Crystal	Method	Remark	E_f (vs. Mo(s), CH4(g), H2O(g), H2(g)) [eV]
MoOCp adsorbed on Mo(321)	RPBE//rev-vdW-DF2	the same calculation in rev-vdW-DF2 missed its lab check	4.22